First-principles data

bare Ru(0001), surface Ru atom (bonded to 9 Ru, and to Cl of the adsorbate; level with the adsorbate-free surface's top heavy atom; one of 6 alike) beside the adsorbed product of the step MoO2Cl* → MoO2* + Cl* (earlier: MoO2Cl2 dissociates at its bond to Cl), coverage 0.99 per nm²
functional: r²SCAN on r²SCAN+rVV10 geometries
remark: the product may have lower forms
Bader charge of Ru (ground state): 0.09 e
Bader charge of Ru (with the core hole, counting its charge): -0.20 e
range of the initial-state Ru 3d5/2 shifts over the like atoms (highest less lowest): 0.06 eV

clean RuAl(110), surface Ru atom (bonded to 6 Al and 4 Ru, and to C and O of the adsorbate; 0.1 Å above the adsorbate-free surface's top heavy atom) beside intact adsorbed EtCOOH, surface coverage 1.00 nm⁻²
functional: r²SCAN on r²SCAN+rVV10 geometries
Bader charge of Ru (ground state): -1.18 e
Bader charge of Ru (with the core hole, counting its charge): -1.17 e